{"compound": "trigonal GeSiTe3", "space_group": "No. 162", "method": "r²SCAN+rVV10", "shear modulus [GPa]": 13, "Young's modulus [GPa]": 34}
{"compound": "rhombohedral SrHfAs2", "space_group": "No. 166", "system": "(10-14) surface plane", "method": "RPBE", "adsorption energy of whole CO2 in RPBE [eV]": -0.23}
{"compound": "VWAsP", "space_group": "Pmn21", "system": "(021) surface", "method": "r²SCAN+rVV10", "surface energy [J/m2]": 2.11}
{"compound": "Co2FeAl", "space_group": "Fm-3m", "system": "(110) surface", "method": "BEEF-vdW, on RPBE's structures", "adsorption energy of H by BEEF-vdW [eV]": -0.59, "adsorption energy of S by BEEF-vdW [eV]": -2.44, "adsorption energy of H less that of S by BEEF-vdW [eV]": 1.85}
{"compound": "monoclinic Cu2GeTeS2", "space_group": "No. 9", "method": "HSE06", "calculated band gap [eV]": 1.22}
{"compound": "orthorhombic HfCrSi", "space_group": "No. 62", "system": "(210) surface plane", "method": "r²SCAN", "adsorption energy of whole NH3 in r2SCAN [eV]": -1.32}
{"compound": "Y16PdAl15O48", "space_group": "P-1", "method": "PBEsol", "shear modulus [GPa]": 108, "Young's modulus [GPa]": 275}
{"compound": "hexagonal LiLaSb", "space_group": "No. 194", "method": "r²SCAN+rVV10", "bulk modulus [GPa]": 54}
{"compound": "orthorhombic SmFe6Ga6", "space_group": "No. 71", "method": "r²SCAN", "elongation of the equilibrium shape": 1.019, "flatness of the equilibrium shape": 1.01, "share of the equilibrium shape on its main form of face [%]": 21, "mean surface energy of the equilibrium shape [J/m²]": 1.67, "formation energy of a 5 nm particle [eV per atom]": -0.075, "sphericity of the equilibrium shape": 0.95}
{"compound": "Ra5ScO6", "space_group": "C2/m", "method": "r²SCAN", "bulk modulus [GPa]": 71}
{"compound": "orthorhombic Ti3Zn2In2", "space_group": "No. 65", "method": "r²SCAN", "net magnetic moment [μB/atom]": 0.00}
{"compound": "pyrite-type zinc diselenide", "space_group": "No. 205", "method": "the study of doping limits (r²SCAN+rVV10, against HSE06's band edges)", "n-type doping limit below the conduction-band bottom [eV]": 1.17, "p-type doping limit above the valence-band top [eV]": -0.35}
{"compound": "monoclinic Ca2Ge3O8", "space_group": "No. 12", "method": "a search for hops corrected in HSE06 (with a learned potential, which alone relaxed some or all structures)", "remark": "here with no correction for the supercell's size", "migration barrier for interstitial Cu along the easiest path, by HSE06 [eV]": 0.623}
{"compound": "rhombohedral LuNbC2", "space_group": "No. 166", "system": "(10-14) surface plane", "method": "r²SCAN", "surface energy [J/m2]": 1.48}
{"compound": "tetragonal K7Au3O2", "space_group": "No. 139", "method": "r²SCAN", "calculated least direct gap [eV]": 0.89}
{"compound": "rhombohedral RbTaCl6", "space_group": "No. 148", "method": "r²SCAN+rVV10", "shear modulus [GPa]": 9, "Young's modulus [GPa]": 24}